Computed values

PdZnAl6 (space group No. 47), neutral Pd on the Al site (site 3 of 3), cell size N_atoms = 32 / GGA-PBEsol / mean density of states in a window of roughly ±0.4 eV centred on E_F 0.373 states/eV per atom
TaNbN2 (space group No. 51), neutral vacancy on the N sublattice (next to 4 Nb and 2 Ta), 32-atom host supercell, chemical potentials taken from the elemental phases / LDA (remark: doubtful: it includes the strain energy of another functional's geometry) / ΔE_f 4.13 eV